DFT results

cubic indium monophosphide (F-43m), Cl at an interstitial site
functional: DD-RSH-CAM
remark: a lower state may be missing; this method missed its lab check
highest stable charge state: 1 e
lowest stable charge state: -1 e